cubic intermetallic Mg4PdGa [F-43m] by DFT-r2SCAN => theoretical energy gap 0.00 eV
monoclinic CaCrF5 (calcium chromium fluoride) [C2/c] by r2SCAN+U => theoretical energy gap 3.37 eV
orthorhombic K2CdTe2 (potassium cadmium telluride) [Ibam], start: r²SCAN by GW (G₀W₀@r2SCAN) => theoretical energy gap 3.38 eV
monoclinic ZnZrNb2O8 (zinc zirconium niobium oxide) [P2] by DFT-HSE06 => theoretical energy gap 4.84 eV
orthorhombic LaYTe3 (lanthanum yttrium telluride) [Cmcm] by DFT-HSE06 => theoretical energy gap 0.60 eV
PdSnS [P213] by DFT-HSE06 => theoretical energy gap 0.35 eV
triclinic Ag7CuCd4Si4S16 [P1], non-spin-polarized by r2SCANh => theoretical energy gap 2.11 eV
Mg4VO5 [C2/m] by DFT-HSE06 => theoretical energy gap 3.32 eV